tetragonal RuO2(110)/cubic ScAl3(100) was studied in r2SCAN+rVV10, where its work of separation equals 4.36 J m-2, its minimum interfacial distance equals 1.80 angstrom and its work function of RuO2 minus that of ScAl3 equals 1.77 eV.

P4/nmm CaHI(001) on I41/amd BaCu2O2(001) was studied in r2SCAN+rVV10 with HSE06 band edges, where its ΔEv (CaHI relative to BaCu2O2) equals -2.51 eV and its ΔEc (CaHI relative to BaCu2O2) equals -1.18 eV.

Within r2SCAN+rVV10 with HSE06 band edges, cubic CaF2(111) covered by cubic BaSe(100) is found to have a ΔEv (BaSe relative to CaF2) of 4.95 eV and a ΔEc (BaSe relative to CaF2) of -1.88 eV.

Within r2SCAN+rVV10 with HSE06 band edges, orthorhombic BaI2(001) covered by rhombohedral RbDyS2(10-14) (remark: 4f levels left out) is found to have a ΔEv (RbDyS2 relative to BaI2) of 0.503 eV and a ΔEc (RbDyS2 relative to BaI2) of -0.254 eV.

orthorhombic V2C(111)/monoclinic HgCdO2(11-1) was studied in r2SCAN+rVV10, where its minimum interfacial distance equals 1.75 angstrom and its interface dipole potential step ΔV equals -0.418 eV.

cubic K2SiF6(110)/cubic BaF2(110), fit 2 was studied in r2SCAN+rVV10, where its work of separation equals 0.353 J m-2, its minimum interfacial distance equals 2.59 angstrom and its interface dipole potential step ΔV equals 1.02 eV.

hexagonal WC(10-11)/TiSi2(111) [Fddd] was studied in r2SCAN+rVV10, where its work of separation equals 3.78 J m-2, its minimum interfacial distance equals 1.94 angstrom and its work function of WC minus that of TiSi2 equals -0.377 eV.

monoclinic ZrSe3(001) covered by cubic BaTe(100) was studied in r2SCAN+rVV10 with HSE06 band edges, where its ΔEv (BaTe relative to ZrSe3) equals 0.961 eV and its ΔEc (BaTe relative to ZrSe3) equals 2.06 eV.

Within r2SCAN+rVV10, rhombohedral RbSmSe2(0001)/tetragonal BaHCl(001) is found to have a work of separation of 0.128 J m-2, a minimum interfacial distance of 3.55 angstrom and an interface dipole potential step ΔV of -0.410 eV.

Within r2SCAN+rVV10 with HSE06 band edges, Pnma LaBO3(100) on P63/mmc MoSe2(0001), fit 2 is found to have a ΔEv (LaBO3 relative to MoSe2) of -1.62 eV and a ΔEc (LaBO3 relative to MoSe2) of 3.71 eV.

Within r2SCAN+rVV10, Pm-3m PrHg(100) on P4/nmm WO3(001) (remark: this method failed a lab check: work of separation) is found to have a work of separation of 3.80 J m-2.

Within r2SCAN+rVV10, Fd-3m ZnRh2O4(111) on Pmn21 Cu2HgSiS4(110) is found to have a work of separation of 1.32 J m-2, a minimum interfacial distance of 1.99 angstrom and an interface dipole potential step ΔV of -0.533 eV.

tetragonal FeF2(110)/tetragonal SnO2(110) was studied in r2SCAN+rVV10, where its work of separation equals 2.35 J m-2, its minimum interfacial distance equals 1.92 angstrom and its interface dipole potential step ΔV equals -1.63 eV.

Within r2SCAN+rVV10, Fm-3m PbS(100) on R-3m GaGeTe(0001), fit 2 is found to have a work of separation of 0.309 J m-2, a minimum interfacial distance of 3.61 angstrom and an interface dipole potential step ΔV of 0.00345 eV.

trigonal CaZn2P2(0001) with a cubic Pd(111) overlayer was studied in r2SCAN+rVV10 with HSE06 band edges (remark: this method failed a lab check: a barrier's change between two metals on one substrate), where its ΦBn equals 0.807 eV and its ΦBp equals 0.689 eV.

tetragonal MgSb2O6(100) covered by tetragonal HgCdTe2(001) [zincblende (100)] was studied in r2SCAN+rVV10 with HSE06 band edges, where its ΔEv (HgCdTe2 relative to MgSb2O6) equals 3.53 eV and its ΔEc (HgCdTe2 relative to MgSb2O6) equals 0.695 eV.